Crystal	Functional	Hf-N distance in the transition state (breaking bond) [Å]	Magnitude of the transition state's imaginary frequency (rigid slab) [cm-1]	Net Bader charge on the adsorbate in the transition state [e]	Zero-point correction to the forward barrier [eV]
the reaction Hf(N(CH3)2)3(NH)* → Hf(N(CH3)2)3* + NH* on Hf/N-terminated HfN(100)	rev-vdW-DF2	3.54	173	-1.39	-0.03